DFT results

| crystal | space group | theory | result |
|---|---|---|---|
| C16H24N6O22 | P-1 | r²SCAN+rVV10 | electron density-of-states effective mass 18 m0; electron effective density of states (Nc) at 300 K 1.8e+21 cm⁻³; energy separation between the two lowest conduction bands 0.18 eV; effective mass of a hole (m*h) 9.9 m0; mdh* 11 m0; valence band effective density of states Nv at 300 K 8.7e+20 cm⁻³ |
| PbTi4(PO4)6 | R-3 | r2SCAN | electron density-of-states effective mass 23 m0; electron effective density of states (Nc) at 300 K 2.7e+21 cm⁻³; energy separation between the two lowest conduction bands 0.00 eV; effective mass of a hole (m*h) 12 m0; mdh* 15 m0; valence band effective density of states Nv at 300 K 1.5e+21 cm⁻³ |
| C8H19N2O2PS2 | P-1 | r²SCAN+rVV10 | electron density-of-states effective mass 8.4 m0; electron effective density of states (Nc) at 300 K 6.1e+20 cm⁻³; energy separation between the two lowest conduction bands 0.08 eV; mdh* 17 m0; valence band effective density of states Nv at 300 K 1.7e+21 cm⁻³; energy separation between the two highest valence bands 0.07 eV |
| ZnCoF6 | R-3 | r²SCAN+U | electron density-of-states effective mass 15 m0; electron effective density of states (Nc) at 300 K 1.4e+21 cm⁻³; energy distance to the next-lowest conduction band with the same spin orientation 0.20 eV; effective mass of a hole (m*h) 14 m0; mdh* 21 m0; valence band effective density of states Nv at 300 K 2.4e+21 cm⁻³ |
| CsCrGe2Cl8 | P-3 | r²SCAN+U+rVV10 | electron density-of-states effective mass 4.8 m0; electron effective density of states (Nc) at 300 K 2.6e+20 cm⁻³; energy distance to the next-lowest conduction band with the same spin orientation 0.06 eV; exchange splitting between the conduction band minima of the two spin channels 0.96 eV; effective mass of a hole (m*h) 3.4 m0; mdh* 3.7 m0 |
| C7H2F4N2O | P21/c | r²SCAN+rVV10 | electron density-of-states effective mass 0.71 m0; electron effective density of states (Nc) at 300 K 1.5e+19 cm⁻³; energy separation between the two lowest conduction bands 0.46 eV; effective mass of a hole (m*h) 6.4 m0; mdh* 8.5 m0; valence band effective density of states Nv at 300 K 6.3e+20 cm⁻³ |
| CoPaUS4 | P-1 | r2SCAN | electron density-of-states effective mass 7.7 m0; electron effective density of states (Nc) at 300 K 5.4e+20 cm⁻³; energy distance to the next-lowest conduction band with the same spin orientation 0.00 eV; effective mass of a hole (m*h) 2.8 m0; mdh* 2.3 m0; valence band effective density of states Nv at 300 K 8.7e+19 cm⁻³ |
| BaWF7 | P21/c | r²SCAN+U | electron density-of-states effective mass 24 m0; electron effective density of states (Nc) at 300 K 2.9e+21 cm⁻³; energy distance to the next-lowest conduction band with the same spin orientation 0.00 eV; exchange splitting between the conduction band minima of the two spin channels 0.48 eV; mdh* 16 m0; valence band effective density of states Nv at 300 K 1.6e+21 cm⁻³ |
| RbTlMoS4 | Cmcm | r²SCAN+rVV10 | electron density-of-states effective mass 0.52 m0; electron effective density of states (Nc) at 300 K 9.5e+18 cm⁻³; energy separation between the two lowest conduction bands 0.43 eV; effective mass of a hole (m*h) 1.1 m0; mdh* 1.8 m0; valence band effective density of states Nv at 300 K 6e+19 cm⁻³ |
| Cs2RbLaBr6 | P21/c | r²SCAN+rVV10 | electron density-of-states effective mass 34 m0; electron effective density of states (Nc) at 300 K 4.9e+21 cm⁻³; energy separation between the two lowest conduction bands 0.00 eV; effective mass of a hole (m*h) 17 m0; mdh* 15 m0; valence band effective density of states Nv at 300 K 1.5e+21 cm⁻³ |
| N2O4 | P21/c | r²SCAN+rVV10 | electron density-of-states effective mass 16 m0; electron effective density of states (Nc) at 300 K 1.6e+21 cm⁻³; energy separation between the two lowest conduction bands 0.00 eV; effective mass of a hole (m*h) 1.5 m0; mdh* 3.7 m0; valence band effective density of states Nv at 300 K 1.8e+20 cm⁻³ |
| KFeAs2O7 | P-1 | r²SCAN+U | electron density-of-states effective mass 13 m0; electron effective density of states (Nc) at 300 K 1.2e+21 cm⁻³; energy distance to the next-lowest conduction band with the same spin orientation 0.00 eV; exchange splitting between the conduction band minima of the two spin channels 0.10 eV; effective mass of a hole (m*h) 18 m0; mdh* 11 m0 |
| BaSnF6 | R-3 | r2SCAN | electron density-of-states effective mass 0.65 m0; electron effective density of states (Nc) at 300 K 1.3e+19 cm⁻³; energy separation between the two lowest conduction bands 4.19 eV; effective mass of a hole (m*h) 16 m0; mdh* 29 m0; valence band effective density of states Nv at 300 K 3.8e+21 cm⁻³ |
| CsEu(BH4)3 | P21212 | r2SCAN | electron density-of-states effective mass 0.62 m0; electron effective density of states (Nc) at 300 K 1.2e+19 cm⁻³; energy distance to the next-lowest conduction band with the same spin orientation 0.31 eV; exchange splitting between the conduction band minima of the two spin channels 0.42 eV; mdh* 39 m0; valence band effective density of states Nv at 300 K 6.1e+21 cm⁻³ |
| K2LiPuBr6 | P21/c | r²SCAN+rVV10 | electron density-of-states effective mass 17 m0; electron effective density of states (Nc) at 300 K 1.7e+21 cm⁻³; energy distance to the next-lowest conduction band with the same spin orientation 0.00 eV; exchange splitting between the conduction band minima of the two spin channels 1.67 eV; mdh* 24 m0; valence band effective density of states Nv at 300 K 3e+21 cm⁻³ |
| La2LuRhO6 | P21/c | r2SCAN | electron density-of-states effective mass 1.6 m0; electron effective density of states (Nc) at 300 K 5.1e+19 cm⁻³; energy separation between the two lowest conduction bands 0.00 eV; effective mass of a hole (m*h) 2.9 m0; mdh* 2.7 m0; valence band effective density of states Nv at 300 K 1.1e+20 cm⁻³ |